Calculated properties

rhombohedral MgNiFe4O8 [R3m]; r2SCAN+U; me* (DOS): 3.0 mₑ; electron effective density of states (Nc) at room temperature: 1.3e+20 per cm³; ΔE to next CB (same spin): 0.00 eV; spin splitting between the conduction band edges: 0.45 eV; valence-band hole effective mass: 3.3 mₑ; m*_DOS,h: 2.8 mₑ
YMg2Ag3 [P4/mmm]; r²SCAN; Y-site Vzz: -4.11 ×10²¹ V/m²; Y quadrupolar asymmetry parameter ηQ: 0.00; Mg-site Vzz: 0.20 ×10²¹ V/m²; Mg quadrupolar asymmetry parameter ηQ: 0.00; absolute value of the nuclear quadrupole coupling constant of magnesium: 0.983 MHz; maximum magnesium nuclear quadrupole resonance (NQR) frequency: 0.295 MHz